Calculated properties

Within PBEsol, a sheet of Hf3TiSSe7 is found to have an ionization potential of 5.40 eV.

A sheet of Bi2Te2O was studied in HSE06@PBE (remark: doubtful), where its ionization potential equals 5.21 eV.

Within PBEsol, a sheet of SnO is found to have an ionization potential of 5.46 eV.

Within LDA, a sheet of MoWS4 (in-plane εxx = εyy = +1.5%) is found to have an ionization potential of 6.04 eV.

Within r2SCAN, a sheet of PtTe2 is found to have an ionization potential of 4.92 eV.

A sheet of WO2 was studied in PBE, where its ionization potential equals 6.35 eV.

Within HSEsol, a sheet of Sb2Br2ClI3 (remark: doubtful) is found to have an ionization potential of 7.04 eV.

A sheet of SnMgO2 was studied in PBE+SOC (remark: doubtful), where its ionization potential equals 3.62 eV.

Within HSEsol, a sheet of GeSe (remark: doubtful) is found to have an ionization potential of 6.14 eV.

Within LDA, a sheet of MoSSe (remark: doubtful) is found to have an ionization potential of 6.25 eV.

Within PBE, a sheet of Mo3Se5S (in-plane εxx = εyy = +1.5%) (remark: doubtful) is found to have an ionization potential of 5.60 eV.

A sheet of TiSSe (with the lattice vectors of SnSSe) was studied in LDA (remark: doubtful), where its ionization potential equals 6.01 eV.